Simulation summary

| Formula | System | Method | Remark | Result |
|---|---|---|---|---|
| gaseous SnCl4(NCMe) | name: (acetonitrile)tetrachlorotin | G0W0@ωB97X-D3(BJ)//ωB97X-D3(BJ) | not checked against measurements | binding energy of occupied level 14 (counted from the highest, with levels of like energy grouped) 26.1 eV; binding energy of occupied level 15 (counted from the highest, with levels of like energy grouped) 29.9 eV |
| gaseous Zn(allyl)2 | name: bis(allyl)zinc | G0W0@ωB97X-D3(BJ)//ωB97X-D3(BJ) | not checked against measurements | binding energy of occupied level 14 (counted from the highest, with levels of like energy grouped) 16.8 eV; binding energy of occupied level 15 (counted from the highest, with levels of like energy grouped) 18.3 eV; binding energy of occupied level 16 (counted from the highest, with levels of like energy grouped) 21.4 eV; binding energy of occupied level 17 (counted from the highest, with levels of like energy grouped) 21.6 eV; binding energy of occupied level 18 (counted from the highest, with levels of like energy grouped) 24.6 eV |